Simulation summary

Formula	Symmetry	Case	Theory	Remark	Surface energy γ [J/m2]	measured
Hf3Zr3SiC2N3	Cm	(010) surface, 15.0 Å film	DFT (PBEsol)	-	3.2	-
Ga3 La1 Pd1	I4̄m2, No. 119	(100) face, 6.3 Å thick film	DFT (PBE)	doubtful: it includes the strain energy of another functional's geometry	1.1	-
ordered SrCaSi₀.₅Ge₀.₅	Pmn2₁, No. 31	(100) face, 4.9 Å thick film	DFT (PBEsol)	-	0.6	-
CuSi2P3	P3m1	(11-20) surface, 7.5 Å film	DFT (PBE)	-	0.5	-
Ga	Cmce, No. 64	(010) face, 15.5 Å thick film	PBE+rVV10L	doubtful: it includes the strain energy of another functional's geometry	1.0	Ga (Cmce): mean surface energy 0.767 J/m² (283 to 293 K)
O4 Ti1 W1	I4̄m2, No. 119	(100) face, 5.9 Å thick film	DFT (PBE)	-	1.2	-
ordered In₀.₅Ga₀.₅As	Pmn2₁, No. 31	(100) face, 8.3 Å thick film	PW91	doubtful: it includes the strain energy of another functional's geometry	0.5	-
löllingite (FeAs₂)	-	(100) face, 15.8 Å thick film	SCAN	doubtful: it includes the strain energy of another functional's geometry	2.4	-
Ag2 Cu1 Sn1	Pmmn, No. 59	(100) face, 4.7 Å thick film	DFT (PBE)	-	0.6	-
Ge1 Si5 W3	Imm2, No. 44	(010) face, 19.5 Å thick film	DFT (PBE)	-	2.7	-
Au1 Pt1 Sn8	C222, No. 21	(010) face, 17.6 Å thick film	PET-MAD-S 1.6 (machine-learned potential)	-	0.4	-
ScAuGe	P4/nmm	(100) surface, 11.9 Å film	DFT (PBEsol)	doubtful: it includes the strain energy of another functional's geometry	1.0	-